DFT results

According to transition-state theory with Eckart tunneling on ωB97M-V//ωB97X-D3(BJ), the gas-phase reaction Hf(CH3O)(MeCp)2(CH3) + cyclo[CH2SiH2CH2SiH2] → Hf(CH2SiH2CH2SiH2OCH3)(MeCp)2(CH3) (second reactant: a molecular model of a carbosilane ring of two Si; surface modeled: a low-k organosilicate) (remark: not checked against measurements; part of the path wasn't followed, so the barrier may be higher) has a log₁₀[k∞(100 °C)/(cm³ molec⁻¹ s⁻¹)] of -28.4, a log₁₀[k∞(200 °C)/(cm³ molec⁻¹ s⁻¹)] of -26.1, a log₁₀[k∞(300 °C)/(cm³ molec⁻¹ s⁻¹)] of -24.6 and a log₁₀[k∞(400 °C)/(cm³ molec⁻¹ s⁻¹)] of -23.5.
According to transition-state theory with Eckart tunneling on PW6B95-D3(BJ)//ωB97X-D3(BJ), the gas-phase abstraction pathway from Ti(CH3)Cl3 + SiH3 to Ti(CH3)Cl2 + SiH3Cl (remark: not checked against measurements; overstated, as the saddle lies below the reactants) has a log₁₀[k∞(100 °C)/(cm³ molec⁻¹ s⁻¹)] of -12.0, a log₁₀[k∞(200 °C)/(cm³ molec⁻¹ s⁻¹)] of -12.4, a log₁₀[k∞(300 °C)/(cm³ molec⁻¹ s⁻¹)] of -12.6 and a log₁₀[k∞(400 °C)/(cm³ molec⁻¹ s⁻¹)] of -12.7.
According to transition-state theory with Eckart tunneling on PBE0-D3(BJ)//ωB97X-D3(BJ), the gas-phase reaction MoO2Br2 + SiCl(OSiH3)3 → MoO(OSi(OSiH3)3)Br2Cl (second reactant: a molecular model of a chloride; surface modeled: silica) (remark: not checked against measurements; another of the model's groups binds in the highest saddle, which may lie too low) has a log₁₀[k∞(100 °C)/(cm³ molec⁻¹ s⁻¹)] of -27.7, a log₁₀[k∞(200 °C)/(cm³ molec⁻¹ s⁻¹)] of -25.5, a log₁₀[k∞(300 °C)/(cm³ molec⁻¹ s⁻¹)] of -24.1 and a log₁₀[k∞(400 °C)/(cm³ molec⁻¹ s⁻¹)] of -23.0.
At the transition-state theory with Eckart tunneling on ωB97M-V//ωB97X-D3(BJ) level, the protonolysis reaction NbF5(g) + HBr(g) → NbBrF4(g) + HF(g) (remark: this method missed its lab check on rates) shows a log₁₀[k∞(100 °C)/(cm³ molec⁻¹ s⁻¹)] of -17.7, a log₁₀[k∞(200 °C)/(cm³ molec⁻¹ s⁻¹)] of -16.7, a log₁₀[k∞(300 °C)/(cm³ molec⁻¹ s⁻¹)] of -16.0 and a log₁₀[k∞(400 °C)/(cm³ molec⁻¹ s⁻¹)] of -15.5.